the aqueous cleavage of the In-As bond of In(OH)2(H2O)-AsH2 (a cluster model of InAs) by HCl, 3 further explicit waters, etchant at 1 mol/L, its parts already together, a path on which the metal first binds the new group | PBE0-D3(BJ)/SMD//B3LYP-D4 (remark: this method missed its lab check; the metal has fewer neighbors than in many solids, so may react far more easily than its film; the metal may hold too few waters; ωB97M-V's barriers on metals are below measured ones) | largest free energy barrier at 25 °C measured from the reactants or any preceding minimum 93.2 kJ/mol | lg(k/s⁻¹) per bond from Eyring theory at 25 °C and c(preassociated etchant) = 1 mol/L -3.5
aqueous Al–O hydrolysis (cluster: Al(OH)2(H2O)-OAl(OH)2(H2O), model for: Al2O3, reagent: H2O, assisting species: NH3), 1 M etchant, +3 explicit H2O, hydrolytic cleavage | ωB97M-V/SMD//B3LYP-D4 (remark: this method missed its lab check; the metal has fewer neighbors than in many solids, so may react far more easily than its film; the metal may hold too few waters; ωB97M-V's barriers on metals are below measured ones; forms with a further bridge, which can be much lower, were left out) | largest free energy barrier at 25 °C measured from the reactants or any preceding minimum 38.3 kJ/mol | log10 of the reaction rate per bond in 1/s from the Eyring equation at 25 °C with 1 M etchant 6.1
cleavage of the Si–N bond of the silicon nitride cluster model Si(NHSiH3)3-NH2 by HCl in aqueous solution, with 3 additional explicit waters, etchant as a preformed complex at 1 M, direct adduct-free alternative to the lowest pathway located | PBE0-D3(BJ)/SMD//B3LYP-D4 (remark: this method missed its lab check; ωB97M-V's Si-N barriers are far below those from measured etch rates) | largest free energy barrier at 25 °C measured from the reactants or any preceding minimum 68.1 kJ/mol
reaction in water in which HO2⁻ retains its O–O bond while cleaving the Ti–O bond of a Ti(OH)3-OTi(OH)3 cluster used to model TiO2, pathway other than the lowest located, new ligand first coordinates at the metal center, 3 additional waters treated explicitly, 1 molar etchant | PBE0-D3(BJ)/SMD//B3LYP-D4 (remark: this method missed its lab check; the metal has fewer neighbors than in many solids, so may react far more easily than its film; the metal may hold too few waters; ωB97M-V's barriers on metals are below measured ones; forms with a further bridge, which can be much lower, were left out) | largest free energy barrier at 25 °C measured from the reactants or any preceding minimum 64.5 kJ/mol
Si–Cl bond scission in Si(OH)3-Cl by F⁻(aq), adduct-free direct alternative to the lowest reaction path identified, at 1 M etchant with 3 more explicit waters | PBE0-D3(BJ)/SMD//B3LYP-D4 (remark: this method missed its lab check) | largest free energy barrier at 25 °C measured from the reactants or any preceding minimum 35.3 kJ/mol
aqueous Si–O hydrolysis (cluster: Si(OH)3-OSiF3, model for: SiO2, reagent: H2O, assisting species: H3PO4), 3 added explicit waters, c(etchant) = 1 mol/L, associative path instead of the lowest path located | r2SCAN-D4/SMD//B3LYP-D4 (remark: this method missed its lab check) | largest free energy barrier at 25 °C measured from the reactants or any preceding minimum 69.1 kJ/mol
Si–Si bond cleavage by water in the Si cluster model Si(OH)3-SiH3 in the aqueous phase, alternative associative route rather than the lowest found, in neat water with 4 additional explicit waters | ωB97M-V/SMD//B3LYP-D4 (remark: this method missed its lab check) | largest free energy barrier at 25 °C measured from the reactants or any preceding minimum 96.1 kJ/mol
the aqueous cleavage of the Si-N bond of Si(NHSiH3)(NH2)2-NH2 (a cluster model of silicon nitride) by acid hydrolysis with H3O⁺, 3 further explicit waters, etchant at 1 mol/L, associative path | ωB97M-V/SMD//B3LYP-D4 (remark: this method missed its lab check; ωB97M-V's Si-N barriers are far below those from measured etch rates) | largest free energy barrier at 25 °C measured from the reactants or any preceding minimum 25.0 kJ/mol | log10 of the reaction rate per bond in 1/s from the Eyring equation at 25 °C with 1 M etchant 8.4
Zn-O bond cleavage in Zn(OH)(H2O)2-OZn(OH)(H2O)2 (a cluster model for In, Ga, Zn or Sn oxides such as IGZO or ITO) by aqueous HCl, 3 additional H2O treated explicitly, pre-associated etchant at 1 mol dm⁻³, initial addition of the new group to the metal as an alternative to the lowest route found | ωB97M-V/C-PCM//B3LYP-D4 (remark: this method missed its lab check; rough, as a constrained structure stands in for a saddle; the metal has fewer neighbors than in many solids, so may react far more easily than its film; the metal may hold too few waters; ωB97M-V's barriers on metals are below measured ones; forms with a further bridge, which can be much lower, were left out) | largest free energy barrier at 25 °C measured from the reactants or any preceding minimum 62.5 kJ/mol
cleavage of the Si–N bond of the silicon nitride cluster model Si(NH2)3-NHSi(OH)3 by H3PO4 in aqueous solution, 3 added explicit waters, c(etchant) = 1 mol/L, associative path instead of the lowest path located | LC-ωPBE-D3(BJ)/SMD//B3LYP-D4 (remark: this method missed its lab check; ωB97M-V's Si-N barriers are far below those from measured etch rates) | largest free energy barrier at 25 °C measured from the reactants or any preceding minimum 50.0 kJ/mol
Si(NH2)3-NH2 + H3O⁺ acid hydrolysis reaction in water (Si–N cleavage, silicon nitride cluster model), 3 added explicit waters, c(etchant) = 1 mol/L, associative path instead of the lowest path located | ωB97M-V/SMD//B3LYP-D4 (remark: this method missed its lab check; ωB97M-V's Si-N barriers are far below those from measured etch rates) | largest free energy barrier at 25 °C measured from the reactants or any preceding minimum 38.9 kJ/mol
aqueous cleavage of the Si-O bond of Si(OSi(OH)3)(OH)2-OSi(OH)3 (a cluster model of SiO2) by HF2⁻, 3 added explicit waters, c(etchant) = 1 mol/L, associative path instead of the lowest path located | ωB97M-V/SMD//B3LYP-D4 (remark: this method missed its lab check) | largest free energy barrier at 25 °C measured from the reactants or any preceding minimum 42.6 kJ/mol
breaking of the Si–Cl bond in SiCl3-Cl by aqueous OH⁻, 1 M etchant, 3 more waters treated explicitly, associative channel | LC-ωPBE-D3(BJ)/SMD//B3LYP-D4 (remark: this method missed its lab check) | largest free energy barrier at 25 °C measured from the reactants or any preceding minimum 56.2 kJ/mol | log10 of the reaction rate per bond in 1/s from the Eyring equation at 25 °C with 1 M etchant 2.9
aqueous cleavage of the Si-Si bond of SiH2-SiH2 in the ring SiH2(SiH2)5 (a cluster model of amorphous silicon) by water, extra explicit H2O: 3, medium: pure water, mechanism: associative | ωB97M-V/SMD//B3LYP-D4 (remark: this method missed its lab check) | largest free energy barrier at 25 °C measured from the reactants or any preceding minimum 130.2 kJ/mol | log10 of the Eyring rate constant per bond (s⁻¹) in pure water at 25 °C -10.0
aqueous-phase Ge–Ge cleavage reaction of GeH(OH)2-GeH3 (a cluster model for Ge) with F⁻, 1 M etchant, 3 more waters treated explicitly, associative channel | ωB97M-V/C-PCM//B3LYP-D4 (remark: this method missed its lab check; ωB97M-V's barriers for Ge and SiGe are far above those from measured etch rates) | largest free energy barrier at 25 °C measured from the reactants or any preceding minimum 94.2 kJ/mol | log10 of the reaction rate per bond in 1/s from the Eyring equation at 25 °C with 1 M etchant -3.7
wet-etch step in which aqueous F⁻ breaks the Si-H bond on silicon (modeled as the cluster Si(SiH3)(OH)2-H), 1 M etchant, 3 more waters treated explicitly, associative channel | DLPNO-CCSD(T)/CBS//B3LYP-D4 plus ωB97M-V/SMD solvation (remark: this method missed its lab check) | largest free energy barrier at 25 °C measured from the reactants or any preceding minimum 79.0 kJ/mol | log10 of the reaction rate per bond in 1/s from the Eyring equation at 25 °C with 1 M etchant -1.0
the aqueous cleavage of the Ti-N bond of Ti(OH)3-NHTi(OH)3 (a cluster model of the oxidised surface of a nitride of Ti) by oxalic acid, 3 further explicit waters, etchant at 1 mol/L, a path on which the metal first binds the new group | LC-ωPBE-D3(BJ)/SMD//B3LYP-D4 (remark: this method missed its lab check; rough, as its top isn't a saddle; the metal has fewer neighbors than in many solids, so may react far more easily than its film; the metal may hold too few waters; ωB97M-V's barriers on metals are below measured ones; forms with a further bridge, which can be much lower, were left out) | largest free energy barrier at 25 °C measured from the reactants or any preceding minimum 69.6 kJ/mol | log10 of the reaction rate per bond in 1/s from the Eyring equation at 25 °C with 1 M etchant 0.6
HF2⁻-induced Si–C bond scission in Si(OH)2F–CH3 (low-k OSG cluster model) in aqueous solution, explicit solvation by 3 extra waters, 1 molar etchant, direct channel, not via an adduct | r2SCAN-D4/SMD//B3LYP-D4 (remark: this method missed its lab check) | largest free energy barrier at 25 °C measured from the reactants or any preceding minimum 126.7 kJ/mol | log10 of the reaction rate per bond in 1/s from the Eyring equation at 25 °C with 1 M etchant -9.4
the aqueous oxidation of the In-N bond of In(OH)2(H2O)-NH2 (a cluster model of InN) by H2O2, 3 further explicit waters, etchant at 1 mol/L, multistep oxidation | PBE0-D3(BJ)/SMD//B3LYP-D4 (remark: this method missed its lab check; the metal has fewer neighbors than in many solids, so may react far more easily than its film; the metal may hold too few waters; ωB97M-V's barriers on metals are below measured ones) | largest free energy barrier at 25 °C measured from the reactants or any preceding minimum 141.2 kJ/mol | log10 of the reaction rate per bond in 1/s from the Eyring equation at 25 °C with 1 M etchant -11.9
aqueous cleavage of the Si-O bond of Si(OH)2-O in the ring Si(OH)2O(Si(OH)2O)2 (a cluster model of strained SiO2) by HF2⁻, 3 added explicit waters, c(etchant) = 1 mol/L, associative path instead of the lowest path located | ωB97M-V/SMD//B3LYP-D4 (remark: this method missed its lab check; a structure keeps a stray imaginary mode) | largest free energy barrier at 25 °C measured from the reactants or any preceding minimum 49.6 kJ/mol
aqueous cleavage of the Si-O bond of SiF3-OB(OH)3⁻ (a cluster model of borosilicate glass) by water, extra explicit H2O: 3, medium: pure water, mechanism: associative | ωB97M-V/C-PCM//B3LYP-D4 (remark: this method missed its lab check; rough, as its top isn't a saddle) | largest free energy barrier at 25 °C measured from the reactants or any preceding minimum 26.8 kJ/mol | log10 of the Eyring rate constant per bond (s⁻¹) in pure water at 25 °C 8.1
aqueous cleavage of the Si-C bond of SiF-CH2 at a corner of the cage Si4(CH2)6, whose other corners bear H (a cluster model of SiC) by acid hydrolysis with H3O⁺, adduct-free direct alternative to the lowest reaction path identified, at 1 M etchant with 3 more explicit waters | r2SCAN-D4/SMD//B3LYP-D4 (remark: this method missed its lab check; rough, as a constrained structure stands in for a saddle; probably too high, as the hydronium must stay beside the bond) | largest free energy barrier at 25 °C measured from the reactants or any preceding minimum 189.9 kJ/mol
the aqueous cleavage of the Si-Si bond of SiH2(OH)-SiH3 (a cluster model of silicon) by HF, 3 further explicit waters, etchant at 1 mol/L, an alternative to the lowest path found, associative path | ωB97M-V/C-PCM//B3LYP-D4 (remark: this method missed its lab check) | largest free energy barrier at 25 °C measured from the reactants or any preceding minimum 94.2 kJ/mol
H3PO4 attack on a SiF3-OSi(OH)2F cluster representing SiO2 with Si–O bond rupture in aqueous medium, 1 M etchant, 3 more waters treated explicitly, associative channel | r2SCAN-D4/SMD//B3LYP-D4 (remark: this method missed its lab check) | largest free energy barrier at 25 °C measured from the reactants or any preceding minimum 37.8 kJ/mol | log10 of the reaction rate per bond in 1/s from the Eyring equation at 25 °C with 1 M etchant 6.2
H3PO4 attack on a GeCl3-OGeH3 cluster representing GeO2 with Ge–O bond rupture in aqueous medium, 1 M etchant, 3 more waters treated explicitly, associative channel | ωB97M-V/C-PCM//B3LYP-D4 (remark: this method missed its lab check) | largest free energy barrier at 25 °C measured from the reactants or any preceding minimum 56.1 kJ/mol | log10 of the reaction rate per bond in 1/s from the Eyring equation at 25 °C with 1 M etchant 3.0
the aqueous cleavage of the Si-O bond of Si(OH)3-OH by H2F3⁻, 3 further explicit waters, etchant at 1 mol/L, an alternative to the lowest path found, associative path | ωB97M-V/SMD//B3LYP-D4 (remark: this method missed its lab check) | largest free energy barrier at 25 °C measured from the reactants or any preceding minimum 48.5 kJ/mol
the aqueous cleavage of the Si-Ge bond of Si(GeH3)(OH)2-GeH3 (a cluster model of SiGe) by water, 3 further explicit waters, in pure water, an alternative to the lowest path found, direct path with no adduct | PBE0-D3(BJ)/SMD//B3LYP-D4 (remark: this method missed its lab check; ωB97M-V's barriers for Ge and SiGe are far above those from measured etch rates) | largest free energy barrier at 25 °C measured from the reactants or any preceding minimum 78.7 kJ/mol
aqueous cleavage of the Si-O bond of Si(OH)2-O in the ring Si(OH)2O(SiH2O)4 (a cluster model of SiO2) by F⁻, 1 M etchant, 3 more waters treated explicitly, associative channel | LC-ωPBE-D3(BJ)/SMD//B3LYP-D4 (remark: this method missed its lab check) | largest free energy barrier at 25 °C measured from the reactants or any preceding minimum 65.4 kJ/mol | log10 of the reaction rate per bond in 1/s from the Eyring equation at 25 °C with 1 M etchant 1.3
wet-etch step in which aqueous OH⁻ breaks the In-Sb bond of the InSb cluster model InCl2(H2O)-SbH2, 1 M etchant, +3 explicit H2O, hydrolytic cleavage | LC-ωPBE-D3(BJ)/SMD//B3LYP-D4 (remark: this method missed its lab check; the metal has fewer neighbors than in many solids, so may react far more easily than its film; the metal may hold too few waters; ωB97M-V's barriers on metals are below measured ones) | largest free energy barrier at 25 °C measured from the reactants or any preceding minimum 120.6 kJ/mol | log10 of the reaction rate per bond in 1/s from the Eyring equation at 25 °C with 1 M etchant -8.3
aqueous oxidation of the Si-Si bond of Si(SiH3)2(OH)-SiH3 (a cluster model of silicon) by H2O2 with F⁻, 3 more explicit waters, c(etchant) = 1 mol/L, etchant preassembled, oxidation in multiple steps | r2SCAN-D4/SMD//B3LYP-D4 (remark: this method missed its lab check) | largest free energy barrier at 25 °C measured from the reactants or any preceding minimum 51.9 kJ/mol | lg(k/s⁻¹) per bond from Eyring theory at 25 °C and c(preassociated etchant) = 1 mol/L 3.7
the aqueous cleavage of the Si-N bond of SiCl(OH)2-NHSiH3 (a cluster model of nitride with leftover Cl) by HF, 3 further explicit waters, etchant at 1 mol/L, associative path | DLPNO-CCSD(T)/CBS//B3LYP-D4 plus ωB97M-V/SMD solvation (remark: this method missed its lab check; ωB97M-V's Si-N barriers are far below those from measured etch rates) | largest free energy barrier at 25 °C measured from the reactants or any preceding minimum 53.0 kJ/mol | log10 of the reaction rate per bond in 1/s from the Eyring equation at 25 °C with 1 M etchant 3.5
hydrolytic cleavage of the Ge-Ge bond of GeF3-GeH3 in liquid water (cluster model for Ge), alternative associative route rather than the lowest found, in neat water with 3 additional explicit waters | LC-ωPBE-D3(BJ)/SMD//B3LYP-D4 (remark: this method missed its lab check; ωB97M-V's barriers for Ge and SiGe are far above those from measured etch rates) | largest free energy barrier at 25 °C measured from the reactants or any preceding minimum 195.1 kJ/mol